Simulation summary

With PBEsol on r²SCAN+rVV10 geometries, we obtain for an unsupported 2-cation-layer (001) slab cleaved from ferroelectric o-ZrO2 (Pca21) (c as the polar axis, 1 O²⁻ taken from the negative surface and placed on the positive one per 1×2 cell of area 53 Å², polarity that of the as-cut slab) (remark: not checked against measurements; the film left that phase as it relaxed, and what it became depends on the search) a surface excess energy per unit area relative to the parent crystal, averaged over both sides of 1.070 J m⁻², an excess energy over the monoclinic bulk crystal (space group P21/c) of 943.9 meV per cation and a vacuum level difference between the polar faces (positive minus negative) of 0.00 eV.